Calculated properties

According to r2SCAN ΔSCF, a S–F defect pair (S_N–F_i) in GaN (charge 0, atom: S with 4 Ga at 2.17 to 2.33 Å and 1 F at 2.34 Å, part of the defect) (remark: such values missed their lab check, which had only other elements) has a S 2p binding energy minus that of sulfur substituting for nitrogen in charge state +1 of -0.70 eV, an initial-state term of ΔEB(S 2p) (reference: S on the N site, defect charge +1) of -0.67 eV and a final-state component of the S 2p CLS (vs. S_N with q = +1) of -0.03 eV. According to HSE06 ΔSCF on r2SCAN geometries, a S–N defect pair (S_Si–N_i) in Si (charge +1, atom: S with 3 Si at 2.30 to 2.33 Å, part of the defect) (remark: such values missed their lab check, which had only other elements; one k-point can split like atoms by about 0.3 eV; less sure, as charge may have moved towards the hole) has a S 2p binding energy minus that of sulfur substituting for silicon in charge state 0 of 0.57 eV. According to PBEsol ΔSCF on r2SCAN geometries, Ta on W's site in 2H-WS2 (space group P63/mmc) (2H polytype, at the measured lattice, charge -1, atom: S with 2 W at 2.41 Å and 1 Ta at 2.44 Å, 2.4 Å from the defect) (remark: such values missed their lab check, which had only other elements) has a binding-energy shift of the S 2p photoemission peak from its position in the defect-free material of -0.70 eV. According to PBEsol ΔSCF on r2SCAN geometries, C on O's site next to S on O's site in monoclinic HfO2 (space group P21/c) (charge -2, on the O site with 4 Hf at 2.14 to 2.25 Å and the O site with 3 Hf at 2.04 to 2.14 Å, atom: S with 5 Hf at 2.37 to 3.16 Å and 8 O at 2.68 to 3.03 Å, part of the defect) (remark: such values missed their lab check, which had only other elements) has a S 2p binding energy minus that of sulfur substituting for oxygen in charge state 0 of -0.38 eV. At the r2SCAN ΔSCF level, a S–F defect pair (S_O–F_i) in low quartz (SiO2) (charge -1, atom: S with 2 Si at 2.03 to 2.30 Å, part of the defect) (remark: such values missed their lab check, which had only other elements) shows a S 2p binding energy minus that of sulfur substituting for oxygen in charge state 0 of -2.21 eV, an initial-state term of ΔEB(S 2p) (reference: S on the O site, defect charge 0) of -2.08 eV and a final-state component of the S 2p CLS (vs. S_O with q = 0) of -0.13 eV. At the HSE06 ΔSCF on r2SCAN geometries level, a F dopant on a S site (FS) in 2H-MoS2 (space group P6_3/mmc, no. 194) (2H polytype, at the measured lattice, charge +1, atom: S with 3 Mo at 2.38 to 2.41 Å, 4.2 Å from the defect) (remark: such values missed their lab check, which had only other elements) shows a binding-energy shift of the S 2p photoemission peak from its position in the defect-free material of 0.53 eV. According to PBEsol ΔSCF on r2SCAN geometries, S on Si's site in 4H-SiC (space group P63mc) (4H polytype, charge 0, on the Si site with 4 C at 1.88 to 1.89 Å, atom: S with 3 C at 1.80 to 1.81 Å, part of the defect) (remark: such values missed their lab check, which had only other elements) has a S 2p binding energy minus that of sulfur substituting for carbon in charge state +2 of -0.04 eV. According to r2SCAN ΔSCF, a S–Li defect pair (S_O–Li_i) in ZnO (charge +1, atom: S with 4 Zn at 2.25 to 2.27 Å and 1 Li at 2.57 Å, part of the defect) (remark: such values missed their lab check, which had only other elements) has a S 2p binding energy minus that of sulfur substituting for oxygen in charge state 0 of 0.55 eV, an initial-state term of ΔEB(S 2p) (reference: S on the O site, defect charge 0) of 0.55 eV and a final-state component of the S 2p CLS (vs. S_O with q = 0) of 0.00 eV.